First-principles data

compound  system  method  remark  bond cleavage energy at 0 K [eV]
gas-phase dissociation SnMe2Br → SnMe2 + Br  -  ωB97M-V//ωB97X-D3(BJ)  not checked against measurements  2.39
dissociation of SiClBr2I into SiClBr2 and I in the gas phase  -  r2SCAN-D4//ωB97X-D3(BJ)  not checked against measurements  2.87
gas-phase dissociation RhCp(CO)(NCMe) → RhCp(CO) + MeCN  NCMe: acetonitrile  B2GP-PLYP-D3(BJ)//ωB97X-D3(BJ)  not checked against measurements; a ground state's spin is unsure  1.49
gas-phase dissociation NiCl2(OMe2) → NiCl(OMe2) + Cl  -  B2GP-PLYP-D3(BJ)//ωB97X-D3(BJ)  not checked against measurements  2.83
loss of SiCl3 from Si(SiCl3)Cl2 to give SiCl2 in the gas phase  -  B2GP-PLYP-D3(BJ)//ωB97X-D3(BJ)  not checked against measurements  1.61
loss of NH3 from CuCl(NH3) to give CuCl in the gas phase  -  ωB97M-V//ωB97X-D3(BJ)  not checked against measurements  1.72
gas-phase dissociation Zn(OEt)2 → Zn(OEt) + OEt  -  ωB97M-V//ωB97X-D3(BJ)  not checked against measurements; a structure keeps a stray imaginary mode  3.51
dissociation of PtO2 into PtO and O in the gas phase  -  B2GP-PLYP-D3(BJ)//ωB97X-D3(BJ)  not checked against measurements  5.37